Within transition-state theory on HSE06-D3(BJ)//r2SCAN+rVV10, the reaction Si-H* + Hf(MeCp)2Me2 → Si-Me* + HfH(MeCp)2Me (Hf(MeCp)2Me2 = dimethylbis(methylcyclopentadienyl)hafnium) on H-terminated Si(100)-(2×1), one H per surface dimer atom (1.18 nm² surface unit cell, gas-phase pressure of 10 Pa) (remark: r2SCAN+rVV10 missed its lab check on sticking probabilities; crowded by its periodic images; with estimated vibrations) is found to have a log10(net TOF / s⁻¹) at 150 °C, without competing reactions of -7.3, a log10(net TOF / s⁻¹) at 250 °C, without competing reactions of -6.4, a log10(net TOF / s⁻¹) at 350 °C, without competing reactions of -5.7 and a log10(net TOF / s⁻¹) at 450 °C, without competing reactions of -5.2. Within r²SCAN, an atom of carbon in place of silicon at the coincidence boundary between Si-terminated (111) CoSi2 and Ta-terminated (0001) TaN of the WC structure type (most stable solute position, Γ = 1/0.86 atoms/nm², 7:12 interface supercell, twisted by 10.9°, TaN lattice strained -2.2% and -2.2%) (remark: an idealized interface, with no sites tried inside the TaN) is found to have a distance between the carbon solute and its closest cobalt neighbor of 1.97 Å, a distance between the carbon solute and its closest silicon neighbor of 2.07 Å, a distance between the carbon solute and its closest tantalum neighbor of 2.08 Å, a net atomic charge of the C solute (Bader) of -1.61 e and a C solute Voronoi volume of 10.6 Å^3. the gas-phase dissociative electron attachment e⁻ + nPr → C2H4 + CH3⁻ (parent molecule: propyl radical) was studied in ωB97M-V//ωB97X-D3(BJ) (remark: not checked against measurements), where its thermochemical onset at 0 K equals 0.96 eV. Within r²SCAN, F at the Cu(111)/α-quartz SiO2(0001) coincidence interface with O-terminated SiO2 (most stable solute position, Γ = 1/0.66 atoms/nm², 4:1 interface supercell, twisted by 0°, SiO2 lattice strained 2.8% and 2.8%) (remark: an idealized interface, with no sites tried inside the SiO2) is found to have a distance between the fluorine solute and its closest copper neighbor of 2.01 Å, a distance between the fluorine solute and its closest oxygen neighbor of 2.65 Å, a net atomic charge of the F solute (Bader) of -0.74 e and a F solute Voronoi volume of 12.6 Å^3. Within r2SCAN+rVV10//rev-vdW-DF2, the reaction (CH3)3CNH2* → (CH3)3CNH* + H* on Si-terminated TaSi2(10-12) (remark: not checked against measurements) is found to have a ΔE_rxn (species adsorbed separately) of -0.80 eV. the reactant complex of the gas-phase oxidative addition RhCp + SiH2Cl2 → RhH(SiHCl2)Cp (triplet) was studied in ωB97X-D3(BJ), where its silicon–hydrogen distance for the bond that the reaction cleaves equals 1.48 Å, its Mayer bond order for the silicon–hydrogen bond that undergoes cleavage in the reaction equals 0.95, its r_Rh–Si (bond formed during the reaction) equals 2.30 Å, its Mayer bond order of the new Rh–Si bond made by the reaction equals 0.73, its r_Rh–H (bond formed during the reaction) equals 3.20 Å and its Mayer bond order of the new Rh–H bond made by the reaction equals 0.00. Ge(OSiH3)2(SiH3)-SiH3 + OH⁻(aq) (Ge–Si cleavage, cluster model of SiGe under native oxide) (3 extra explicit H2O, [etchant] = 1 M, associative pathway) was studied in PBE0-D3(BJ)/SMD//B3LYP-D4 (remark: this method missed its lab check), where its Gibbs energy change ΔG for forming the prereaction complex from the separated reactants at 25 °C equals 32.1 kJ mol⁻¹, its ΔG at 25 °C from the separated reactants to the first transition state (Ge–O bond formation with hydrogen transfer) equals 33.9 kJ mol⁻¹, its ΔG(INT1, adduct) at 25 °C relative to separated reactants equals 2.3 kJ mol⁻¹, its relative free energy of the bond-cleaved second intermediate bearing a new group on its center (25 °C, sum of isolated reactants set to zero) equals 72.1 kJ mol⁻¹, its Gibbs energy ΔG of transition state 3 (hydrogen transfer step) with respect to infinitely separated reactants at 25 °C equals 70.1 kJ mol⁻¹ and its G_rel of the product complex (25 °C, reference: infinitely separated reactants) equals -9.3 kJ mol⁻¹. TaPd2 in Immm (single-crystalline, (001) top surface, I ∥ [100], specularity parameter p = 0 at all surfaces) was studied in r2SCAN + a Boltzmann size-effect model (remark: not checked against measurements; its bulk resistivity comes from a calculation that missed its lab check), where its electrical resistivity at T = 295 K for a square cross-section interconnect line with 5 nm width equals 26.9 μΩ-cm, its electrical resistivity at T = 295 K for a square cross-section interconnect line with 10 nm width equals 19.9 μΩ-cm and its electrical resistivity at T = 295 K for a square cross-section interconnect line with 20 nm width equals 16.3 μΩ-cm. Within r2SCAN+rVV10, monoclinic (P21/c) HfO2 with Gd on 6.25% of the cation sites and compensating vacancies on 1.56% of the O sites (clamped to the polar phase's (001) plane at -2% biaxial strain, in its own lowest orientation, one quasi-random Hf30Gd2O63 cell) is found to have an effective coordination of Gd atoms of 6.7, an average length of bonds to Gd of 2.267 Å, an effective coordination of Hf atoms of 6.5, an average length of bonds to Hf of 2.104 Å, an effective coordination of O atoms of 3.4 and an average length of bonds to O of 2.110 Å. Within ωB97X-D3(BJ), gaseous GaFCl⁺ (singlet, cation of: chlorofluorogallium) is found to have a Ga-F internuclear distance of 1.671 Å, a Ga-Cl internuclear distance of 2.011 Å and a ∠Cl–Ga–F of 180 °. Within r²SCAN, an O atom (bonded to 3 Ga; 2.44 Å from the defect) at an O vacancy holding two H (charge +2; as one H on metal and a hydroxyl; the missing O was bonded to 4 Ga; nearest metals Ga at 1.8 Å, Ga at 2.0 Å, Ga at 2.2 Å, Ga at 2.2 Å and Ga at 3.3 Å) in amorphous In-Ga mixed oxide with a molar In-to-Ga ratio of 1:2 (remark: not checked against measurements; a learned potential made the glass; without the cell's charged background, about 0.2 eV higher per unit of positive charge; with the core hole its sign may differ) is found to have an initial-state O 1s core-level binding energy shift relative to the O average in the defect-free film of -0.07 eV and an initial-state O 1s core-level binding energy shift relative to the same atom in the defect-free structure of 0.57 eV. Within a collision-limit estimate on r2SCAN-D4//PBE0-D3(BJ), the gas-phase reaction LaCp2(NHtBu) → LaCp2 + NHtBu (remark: not checked against measurements) is found to have a log10 of the upper-bound first-order rate constant (s⁻¹) in the high-pressure limit at 200 °C of -18.9, a log10 of the upper-bound first-order rate constant (s⁻¹) in the high-pressure limit at 300 °C of -12.2 and a log10 of the upper-bound first-order rate constant (s⁻¹) in the high-pressure limit at 400 °C of -7.5. Within r²SCAN, an O_N-B_Al pair in wurtzite AlN in P6_3mc (charge +1, Cs symmetry, atom: the defect's O, with 3 Al as neighbours) is found to have an Einstein frequency along the stiffest axis (all other atoms fixed) of 601 1/cm, an Einstein-oscillator wavenumber ν̃_E for one atom vibrating along its second-stiffest axis in an otherwise rigid lattice of 578 1/cm and a lowest vibrational wavenumber from the single-atom partial Hessian (all other atoms frozen) of 374 1/cm. Within ωB97M-V//ωB97X-D3(BJ), an intermediate complex in the gas-phase insertion reaction of RhCl3 with SiH2 forming Rh(SiH2Cl)Cl2 (singlet, with both the reactant and the product bonds) (remark: not checked against measurements; a ground state's spin is unsure) is found to have a ΔH_298 with respect to the isolated reactants of -404.3 kJ mol⁻¹. the reaction MoO(OH)Br2* → MoOBr2* + OH* on Si-terminated tetragonal MoSi2(112) was studied in RPBE//rev-vdW-DF2 (remark: this method puts whole depositions too far uphill; the surface itself rearranges), where its ΔE_rxn (species adsorbed separately) equals -0.89 eV. Within transition-state theory on r2SCAN+rVV10, the reaction Si-C + NH3 → Si-NH2 + H-C of one molecule with one Si-C bond in hydrogenated amorphous silicon carbonitride (SiCN:H) with 39% H (modelled as Si36N22C28H54) (at one 1.96 Å bond picked for a low transition state, with the attacked Si bonded to 1 N and 3 C, and the leaving C to 1 H and 3 Si at angles of 102°, 111° and 121° to the bond) (remark: not checked against measurements; the glass is a bond-switching model; may be several orders of magnitude too high; no tunnelling or back reaction) is found to have a log10(k/s⁻¹) at 25 °C, with the molecule already next to the bond of -3.5 and a log₁₀ of the pseudo-first-order rate constant per bond in s⁻¹, in equilibrium with gas at 1 bar and 25 °C of -5.1. the reaction Ti(N(CH3)2)CpN* + H* → TiCpN* + HN(CH3)2* on N/Ti-terminated TiN(100) was studied in harmonic transition-state theory on r2SCAN+rVV10//rev-vdW-DF2 (remark: the same calculation in rev-vdW-DF2 missed its lab check on barriers; the saddle is only one stage's, and another may be higher; a lower minimum than the products' lies just after the saddle; DFT didn't follow the whole path), where its log10 kb (s⁻¹ per site, unit coverages) at 300 °C equals 7.4. Zn_i in wurtzite CdSe was studied in DD-RSH-CAM (remark: a further charge may be stable; a lower state may be missing; this method missed its lab check), where its lower end of the stable charge-state range equals 0.00 e. a Si dangling bond (backed by two Si and one Ge) near the interface of HfO2/SiO2 on Si0.75Ge0.25(001) strained to Si (0.4 Å into the Si0.75Ge0.25 from interface 1, the upper (001) face of Si0.75Ge0.25 against SiO2, total charge 0, reaction: among the atoms of Si• + HF, a step that breaks Ge-Si, Hf-F and O-H and forms Si-F and Si-H) was studied in RPBE (remark: one path at one site in one model; a more direct path may be much lower; not checked against measurements), where its forward barrier height equals 2.54 eV and its reverse reaction barrier equals 1.80 eV. Within PBE0-D3(BJ)/SMD//B3LYP-D4, the aqueous cleavage of the Si-O bond of Si(OH)3-OSi(OSiH3)3 (a cluster model of SiO2) by HF (3 further explicit waters, etchant at 1 mol/L, an alternative to the lowest path found, associative path) (remark: this method missed its lab check) is found to have a ΔG‡ at 25 °C (maximum rise in G from the reactants or any prior minimum) of 63.4 kJ mol⁻¹. Within TASK, an interface-adjacent H interstitial at the coherent Al0.25Ga0.75N/GaN(0001) heterointerface (depth 5.3 Å in GaN from interface 1 between Ga-face (0001) GaN and Al0.25Ga0.75N, coordinated by 1 N at q = +1, by 3 Ga at q = -1) (remark: one site in one model; shallow levels aren't counted) is found to have an equilibrium charge state with EF = E_VBM of GaN of 1 e and a lowest-energy charge state with the Fermi level at the GaN CBM of -1 e. Within r²SCAN, Mn_Ti in Ti2N in P4_2/mnm (remark: not checked against measurements) is found to have a heat of solution of manganese (references: bulk Mn and bulk Ti) of 1.73 eV. Within RPBE, an interstitial O solute at the [001] Σ5 (210) symmetric tilt grain boundary in L1₂-structured Al3Sc (one solute per 1.12 nm² of boundary area) (remark: not checked against measurements) is found to have a ΔW_sep per solute atom (Rice-Wang), solute at the most stable site of either fracture surface, negative for embrittlement of -0.86 eV. Ag_Hf in m-HfO2 (spin-polarized, total moment 1 μB at charge state 0 and 0 μB at charge state -1) was studied in HISS (remark: one charge is never the lowest (negative U); such values missed their lab check), where its relaxation energy in charge state 0, from the equilibrium geometry of charge state -1 equals 1.44 eV, its Huang-Rhys parameter for charge state 0, from the relaxed geometry of charge state -1 equals 45, its ħΩ (charge 0, 0/-1 configuration coordinate) equals 28 meV, its relaxation energy in charge state -1, from the equilibrium geometry of charge state 0 equals 1.56 eV, its Huang-Rhys parameter for charge state -1, from the relaxed geometry of charge state 0 equals 46 and its ħΩ (charge -1, 0/-1 configuration coordinate) equals 30 meV. Within GGA-PBEsol, the hcp Ru(0001) / 4 atomic planes of rock-salt ZrN(001) / hcp Ru(0001) junction (listed from the bottom up, matched at 5:3:5 surface cells, strained by up to 1.4%, each crystal's close-packed rows turned from the last one's by 14° then 14°) (remark: the same calculation in r2SCAN missed its lab check; an idealized interface) is found to have an adhesion energy between the ZrN and the upper Ru of 2.44 J/m2. Within rev-vdW-DF2, the reaction Ni(dmap)2(g) → Ni(s) + 2 CH3N(CH3)CH2C(CH3)O(g) + H2(g) (dmap: 1-dimethylamino-2-propoxide) (remark: this method missed its lab check, putting depositions too far uphill) is found to have a reaction energy (electronic) of 1.03 eV, a Gibbs free energy of reaction at 200 °C and 1 bar partial pressure of each gas of -1.21 eV, a Gibbs free energy of reaction at 300 °C and 1 bar partial pressure of each gas of -1.61 eV and a Gibbs free energy of reaction at 400 °C and 1 bar partial pressure of each gas of -2.01 eV. Within ωB97M-V//ωB97X-D3(BJ), gaseous MoH5⁻ (triplet, anion of: molybdenum pentahydride) (remark: the singlet is spin-contaminated, so the true gap is probably about twice this) is found to have a singlet energy relative to the triplet (without ZPE) of 0.29 eV. Within HSE06-D3(BJ)//r2SCAN+rVV10, the reaction Mo(PhEt)(PhEt·H)* + H2 → MoH(PhEt)(PhEt·H)* + H* (with that H on an atom that held the fragment) on amorphous SiO2 with 4.1 OH per nm², carrying the product of O-H* + Mo(PhEt)2 → O-Mo(PhEt)(PhEt·H)* (surface cell area 1.45 nm²) (remark: not checked against measurements; a product has no bond to the surface, and might desorb; a structure isn't fully relaxed; one patch of a glass that a learned potential made; other bonds change too; the precursor's own reaction is doubtful; the slab has a lower form) is found to have a reaction energy to the adsorbed products, relative to the separated reactants of -0.29 eV. Mg on B's site in zinc-blende BP in F-43m (charge -1, no free-carrier scattering, 1e20 defects/cm³) was studied in PBEsol (partly with r2SCAN force constants) + T-matrix and Boltzmann transport (remark: the same calculation in r2SCAN missed its lab check on dopants that give free carriers), where its κph at T = 200 K equals 262 W m⁻¹ K⁻¹, its κph at T = 400 K equals 123 W m⁻¹ K⁻¹ and its κph at T = 600 K equals 87.8 W m⁻¹ K⁻¹. O-vacancy defect near the interface of an amorphous HfO2 film on amorphous InGaZn4O7 (0.1 Å into the a-InGaZn4O7 from interface 2) was studied in r²SCAN (remark: one site in one model; shallow levels aren't counted; a lower structure may be missing), where its stable charge state q for any EF in the a-InGaZn4O7 gap equals 2 e. An ordered monolayer of the carboxylic acid C13H26O2 (R-COOH → RCOO* + H*, R = dodecyl, H* on a surface anion) on alpha-phase Al2O3 with a clean exposed (0001) plane was studied in r2SCAN+rVV10 on rev-vdW-DF2 geometries (remark: this kind of calculation missed its lab check), where its most favourable monolayer density in terms of energy per molecule (of 2.56, 3.41 and 5.11) equals 3.41 molecules/nm². Within HSE, Gd/Ta co-doped tetragonal ZrO2 (P42/nmc) with 3.12% Gd and 3.12% Ta on the cation sites (zero stress, one Zr30GdTaO64 special quasirandom structure (SQS)) (remark: not checked against measurements) is found to have a shortest axis of the pseudocubic unit cell of 5.081 Å, an intermediate pseudo-cubic cell parameter of 5.085 Å and a length of the longest pseudocubic cell edge of 5.217 Å.